r2SCAN on r2SCAN+rVV10 geometries run on hydroxylated monoclinic HfO2(-111) surface (2.3 terminal OH/nm², 2.3 bridging OH/nm²), C atom (bonded to 3 H and Si; one of 3 alike) of intact adsorbed SiMe3(NMe2), at a coverage of 0.76/nm² finished: ground-state q_Bader(C) = -0.75 e, Bader charge of C with the core hole (hole charge included) = -1.38 e, gain in QTAIM electron population of the adsorbate due to the core hole (exaggerates the charge transfer) = 0.09, peak-to-peak variation of the initial-state carbon 1s shift among like atoms = 0.15 eV
DD-PBE0 on HSE06 geometries run on alpha-quartz SiO2 (P3_221), point defect Cr_{Si}, charge -1, spin 3/2, about C2 symmetry, nucleus: Cr with 4 O at 1.83 to 1.85 Å, part of the defect and with the most spin finished: net unpaired spin inside the atomic Voronoi polyhedron = 2.781 electrons
r2SCAN ΔSCF on r2SCAN+rVV10 geometries run on bare monoclinic ZrO2(-111), surface Zr atom (bonded to 6 O, and to O of the adsorbate; 1.3 Å below the adsorbate-free surface's top heavy atom; one of 2 alike) beside reacted HCOOH (split into CHO2 (on Zr) and H (on O)), coverage 0.75 per nm² (remark: its lab check passed, but had no case like this; other products may be lower; less sure for a transition metal in a compound) finished: Zr 3d5/2 binding energy shift relative to the substrate peak = 0.08 eV, initial-state Zr 3d5/2 chemical shift referenced to the substrate signal = -0.02 eV, relaxation contribution to the Zr 3d5/2 chemical shift with respect to the substrate peak = 0.10 eV
RPBE run on aluminum nitride (AlN) (P6_3mc), ordered alloy with Fe substituting for 1 of 8 Al atoms, wurtzite, charge-neutral Al7FeN8 supercell, space group P3m1, uniaxial tension along [0001], other stress components relaxed (remark: not checked against measurements; earlier instabilities weren't tested) finished: theoretical tensile strength, taken at the first true-stress peak = 34.1 GPa, engineering strain at the peak of the tensile stress–strain curve = 15 %, change in ideal tensile strength relative to the pure host = -4.1 %
ωB97M-V//ωB97X-D3(BJ) run on the gas-phase dissociation HfCl3(dmp)⁺ → HfCl3⁺ + dmp, dmp: 3-dimethylaminopropyl (remark: not checked against measurements) finished: fragmentation energy at 0 K = 3.98 eV
RPBE//r2SCAN+rVV10 run on clean TiN(100), inhibitor layer of pivalic acid (bound by tBuCOOH → C5H9O2* + ½ H2), 1.78 nm² periodic slab model (remark: r2SCAN+rVV10 missed its lab check on layers' densities and losses; its electronic state is in doubt) finished: maximum coverage before sites run out or added molecules gain over 2.0 eV less than the first = 2.8 molecules per nm²
transition-state theory on r2SCAN+rVV10 run on hydrogenated amorphous silicon carbonitride (a-SiCN:H, 39 at.% H, Si36N22C28H54 cell), reaction Si-N + HBr → Si-Br + H-N of one molecule with one Si-N bond, attack at Si bearing 3 N and 1 C, one 1.77 Å bond chosen as representative, leaving N attached to 3 Si with its other bonds 118° and 122° from it (remark: not checked against measurements; the glass is a bond-switching model; may be several orders of magnitude too high; the highest of 2 saddles; the molecule is no longer intact at the start; rough, as the saddle's unstable mode wasn't resolved; no tunnelling or back reaction) finished: decadic logarithm of the rate coefficient in s⁻¹ for a molecule in the site neighbouring the bond at 25 °C = -1.7
rev-vdW-DF2 run on TS for inward diffusion of H at Ir(100), H areal density 1.7 nm⁻², path endpoints: lowest-energy subsurface sites ≤ 2.15 Å and 2.15–4.3 Å deep (remark: the real surface reconstructs, unlike this one) finished: largest host-lattice atomic displacement u_max = 0.15 Å, host-lattice distortion energy E_dist = 0.40 eV
HSE06 on r2SCAN+rVV10 geometries run on P21/c monoclinic phase of Hf0.5Zr0.5O2 with Pb dopants at 9.38% of cation sites and charge-neutralizing O vacancies at 4.69% of sites, relaxed lattice parameters and positions (zero stress), one Zr15Hf14Pb3O61 SQS, no configurational averaging (remark: not checked against measurements) finished: relative energy with respect to the ferroelectric Pca2_1 phase = -26.4 meV per formula unit
optB88-vdW//rev-vdW-DF2 run on SiBr4 adsorbed on Si-terminated Mo5Si3(110) (remark: the same calculation in rev-vdW-DF2 missed its lab check on binding energies) finished: adsorption free energy in the harmonic approximation at 200 °C and 10 Pa = 0.65 eV, adsorption free energy in the harmonic approximation at 300 °C and 10 Pa = 0.90 eV, adsorption free energy in the harmonic approximation at 400 °C and 10 Pa = 1.14 eV
transition-state theory on RPBE//r2SCAN+rVV10 run on β-Si3N4(0001) with 6.0 NH2 and 6.0 NH per nm², reaction N-BCl2* + NH3 + NH3 → N-BCl(NH2)* + NH3·HCl (co-reactant's ligand exchange; following N-H* + BCl3 → N-BCl2* + HCl; the grafted B is bonded to one NH of the surface), 1.50 nm² cell (remark: r2SCAN+rVV10 missed its lab check on barriers; the products lie above the transition state) finished: log10 of the surface reaction rate constant in s⁻¹, starting from the adsorbed state, at 100 °C = 8.6, log10 of the surface reaction rate constant in s⁻¹, starting from the adsorbed state, at 200 °C = 9.4, log10 of the surface reaction rate constant in s⁻¹, starting from the adsorbed state, at 300 °C = 10.0, log10 of the surface reaction rate constant in s⁻¹, starting from the adsorbed state, at 400 °C = 10.4
r2SCAN+rVV10 run on t-phase (P42/nmc) ZrO2 with Ga and Sc dopants on 3.12% and 3.12% of the cation sites and compensating vacancies on 1.56% of the O sublattice, relaxed lattice parameters and positions (zero stress), one Zr30GaScO63 SQS, no configurational averaging finished: CN_eff(Ga) = 4.0, mean bond length around Ga = 1.890 Å, CN_eff(Zr) = 6.7, mean bond length around Zr = 2.154 Å, CN_eff(Sc) = 6.2, mean bond length around Sc = 2.143 Å
r²SCAN run on InGaZnO4 in a low-density amorphous state at 5.24 g/cm³, O atom (bonded to 1 Ga and 3 Zn; 2.78 Å from the defect) at an O vacancy (charge 0; the missing O was bonded to 1 Ga and 2 Zn; nearest metals Ga at 1.6 Å, Zn at 1.7 Å, Zn at 2.1 Å, Zn at 2.9 Å and Ga at 3.0 Å) (remark: such values missed their lab check; a learned potential made the glass; includes a lasting rearrangement of the glass) finished: ¹⁷O quadrupole coupling constant (C_Q) = 3.40 MHz, EFG asymmetry parameter η = 0.89
r2SCAN with semicore states run on amorphous multicomponent oxide with In, Ga and Zn cations in a mole ratio of 1:2:1, Zn atom (bonded to 4 O at 1.88 to 2.17 Å), defect-free, melt-quenched sample 1 (remark: such values missed their lab check; a learned potential made the glass) finished: QCC C_Q for Zn-67 = 25.4 MHz
harmonic transition-state theory on optB88-vdW//rev-vdW-DF2 run on the reaction CCHCHC(O)CHC* + O* → CCHC(O)CHCC* + OH* on Mo(110) (remark: the same calculation in rev-vdW-DF2 missed its lab check on barriers) finished: log10(k_f/s⁻¹) at 200 °C, per site at unit coverages = -7.2, log10(k_f/s⁻¹) at 300 °C, per site at unit coverages = -3.6, log10(k_f/s⁻¹) at 400 °C, per site at unit coverages = -1.1, log10 of the site-normalized backward rate constant in s⁻¹ at unit coverages, 300 °C = 5.6
ωB97M-V//ωB97X-D3(BJ) run on gas-phase dissociation MoCp(OH)⁻ → MoCp + OH⁻ (remark: not checked against measurements) finished: fragmentation energy at 0 K = 3.96 eV
B2GP-PLYP-D3(BJ)//ωB97X-D3(BJ) run on the gas-phase ion-pair formation e⁻ + MnI(CO)3 → Mn(CO)3⁺ + I⁻ + e⁻ (remark: not checked against measurements; a ground state's spin is unsure) finished: thermochemical threshold E_th(0 K) = 7.29 eV
CCSD(T)//ωB97X-D3(BJ) run on reaction FeF2(g) → FeF(g) + F(g) (remark: not checked against measurements; a ground state's spin is unsure) finished: bond cleavage energy at 0 K = 5.79 eV
transition-state theory on r2SCAN+rVV10 run on bare (111) face of copper, bis(ethylcyclopentadienyl)ruthenium adsorbed on a full inhibitor layer of pivalic acid (bound by tBuCOOH → C5H9O2* + ½ H2; 3.4 per nm²), less one molecule per cell,, 1.48 nm² slab cell, gas phase at 10 Pa (remark: not checked against measurements; the inhibitors move aside, over an unknown barrier; with estimated vibrations) finished: log₁₀ of the equilibrium fractional surface coverage of the undissociated molecule at 250 °C, reactions excluded = -7.3
rev-vdW-DF2 run on Br in place of one W atom 3.1 Å below the W(100) surface (remark: this method missed its lab check on pure metals) finished: E_f(Br_W) vs. HBr(g) − 0.5 H2(g) and solid W = 4.58 eV
ωB97X-D3(BJ) run on gaseous i-Si4H10⁻, doublet, anion of: isotetrasilane finished: Hirshfeld charge at the Si center = -0.12 e, charge from Hirshfeld population analysis on the lone H bound to the central Si = -0.10 e, least positive Hirshfeld charge on one silyl ligand = -0.30 e, most positive Hirshfeld charge on one silyl ligand = -0.18 e, Hirshfeld spin population on the central Si atom = 0.33, Hirshfeld spin density on the terminal H of the central Si atom = 0.01
HSE06 on r2SCAN geometries run on amorphous multicomponent oxide with In, Ga and Zn cations in a mole ratio of 1:4:1, H atom (neighbours Ga at 2.20 Å (which has 3 O); nearest O at 2.68 and 2.76 Å; H at 0.771 Å) at an O vacancy holding two H (charge +1; as H2; the missing O was bonded to 3 Ga; nearest metals Ga at 1.9 Å, Ga at 2.4 Å, Ga at 2.8 Å, Ga at 3.0 Å and Ga at 3.2 Å) (remark: a learned potential made the glass; this form is never the stable one in HSE06) finished: atomic s spin population ρ_s in the PAW sphere = -0.012 electrons
scalar-relativistic MP2 run on isolated Ti⁰–As⁰ atom pair, lowest electronic state found, unrestricted calculation (remark: unlike r2SCAN's) finished: number of unpaired electrons (n_α − n_β) at r = 1 Å = 1, number of unpaired electrons (n_α − n_β) at r = 1.5 Å = 1, number of unpaired electrons (n_α − n_β) at r = 1.8 Å = 3
rev-vdW-DF2 run on reaction NH2* + O* → NH* + OH* on Si-terminated CoSi2(111) finished: d(N–H) at the transition state for the bond being cleaved = 1.46 Å, hydrogen-oxygen distance in the activated complex (bond being formed) = 1.14 Å, rigid-slab imaginary frequency at the first-order saddle point, given as a positive number = 601 1/cm, Bader charge on the adsorbate in the transition state (net) = -1.94 e, change in forward activation energy on including zero-point energy = -0.14 eV